{"compound": "Ta2Rh2GaAl", "space_group": "P-6m2", "method": "DFT-PBEsol", "average volume per atom [Å³/atom]": 14.9}
{"compound": "TlVF8", "space_group": "Amm2", "system": "+2% strain along the [001] axis, no transverse cell relaxation", "method": "BEEF-vdW", "remark": "doubtful", "reciprocal of the direction-averaged inverse hole effective mass [m_0]": 0.989}
{"compound": "AuBi2S3F", "space_group": "P21/m", "method": "DFT-r2SCAN", "average volume per atom [Å³/atom]": 22.5}
{"compound": "brownmillerite Sr2In2O5", "space_group": "Ima2", "system": "uniaxial strain ε = -1.5% along [010]", "method": "DFT-PBEsol", "energy relative to the unstrained structure [meV atom⁻¹]": 1.441, "uniaxial tensile stress (negative in compression) [GPa]": -1.852}